We ran DFT-PBEsol on Si₃Ge₃N₈ (Pm, no. 6) and found that its excess enthalpy over a mechanical mixture of P63/m Si₃N₄ and P63/m Ge₃N₄ is 12.79 meV per atom.

When Si₅GeN₈ (Pm, no. 6) is calculated with DFT (LDA) (remark: doubtful: it includes the strain energy of another functional's geometry), the excess enthalpy over a mechanical mixture of P63/m Si₃N₄ and P63/m Ge₃N₄ is 9.589 meV per atom.

We ran PBEsol+D3 on SiGe₂N₄ (P2₁/m, no. 11) (remark: doubtful: it includes the strain energy of another functional's geometry) and found that its excess enthalpy over a mechanical mixture of P63/m Si₃N₄ and P63/m Ge₃N₄ is 9.887 meV per atom.

When Si₂GeN₄ (P2₁/m, no. 11) is calculated with PET-OMat-S (machine-learned potential), the excess enthalpy over a mechanical mixture of P63/m Si₃N₄ and P63/m Ge₃N₄ is 7.614 meV per atom.